BuOH adsorbed on TiN(111), with a full layer of NH in the places of the next N, 1.08 intact molecules per nm²
functional: r²SCAN+rVV10
remark: an idealized termination
deformation energy of the surface: 0.07 eV
deformation energy of the adsorbate: 0.02 eV
interaction energy of the deformed adsorbate and surface: -0.74 eV
nonlocal dispersion term of the adsorption energy: -0.36 eV

hexafluoroacetylacetone (enol) adsorbed on bare anatase TiO2(101), 0.86 intact molecules per nm²
functional: r²SCAN+rVV10
remark: at best metastable, as a reacted form is lower in r2SCAN+rVV10
deformation energy of the surface: 1.74 eV
deformation energy of the adsorbate: 3.07 eV
interaction energy of the deformed adsorbate and surface: -6.01 eV
nonlocal dispersion term of the adsorption energy: -0.66 eV

InMe3 adsorbed on a free monolayer of MoS2, coverage 0.72 per nm², intact
functional: r²SCAN+rVV10
deformation energy of the surface: 0.00 eV
deformation energy of the adsorbate: 0.04 eV
interaction energy of the deformed adsorbate and surface: -0.60 eV
nonlocal dispersion term of the adsorption energy: -0.36 eV

imidazole adsorbed on bare Cu(111), 1.14 intact molecules per nm²
functional: r²SCAN+rVV10
deformation energy of the surface: 0.08 eV
deformation energy of the adsorbate: 0.04 eV
interaction energy of the deformed adsorbate and surface: -1.15 eV
nonlocal dispersion term of the adsorption energy: -0.32 eV

SiH4 adsorbed on θ-TaN(0001), with a full layer of NH in the places of the next N, coverage 1.12 per nm², intact
functional: r²SCAN+rVV10
remark: an idealized termination
deformation energy of the surface: 0.00 eV
deformation energy of the adsorbate: 0.00 eV
interaction energy of the deformed adsorbate and surface: -0.22 eV
nonlocal dispersion term of the adsorption energy: -0.16 eV
zero-point energy change on adsorption: 0.03 eV
highest harmonic wavenumber of the adsorbate: 2231 cm-1

CH4 adsorbed on bare Ti(0001), coverage 0.84 per nm², intact
functional: r²SCAN+rVV10
remark: the slab's magnetism is unchecked; the slab's magnetism is probably much exaggerated
deformation energy of the surface: 0.00 eV
deformation energy of the adsorbate: 0.00 eV
interaction energy of the deformed adsorbate and surface: -0.13 eV
nonlocal dispersion term of the adsorption energy: -0.09 eV
zero-point energy change on adsorption: 0.00 eV
highest harmonic wavenumber of the adsorbate: 3147 cm-1

HfCl4 adsorbed on α-quartz SiO2(10-10) with 7.6 vicinal silanols per nm², 0.76 intact molecules per nm²
functional: r²SCAN+rVV10
deformation energy of the surface: 0.30 eV
deformation energy of the adsorbate: 0.47 eV
interaction energy of the deformed adsorbate and surface: -1.79 eV
nonlocal dispersion term of the adsorption energy: -0.39 eV
zero-point energy change on adsorption: 0.02 eV
highest harmonic wavenumber of the adsorbate: 381 cm-1

HNEtMe adsorbed on fluorinated monoclinic HfO2(-111), with 18.3 F per nm², coverage 0.76 per nm², intact
functional: r²SCAN+rVV10
remark: the surface is metastable, as it has a lower form; a bond of the surface opens
deformation energy of the surface: 1.14 eV
deformation energy of the adsorbate: 0.13 eV
interaction energy of the deformed adsorbate and surface: -2.79 eV
nonlocal dispersion term of the adsorption energy: -0.23 eV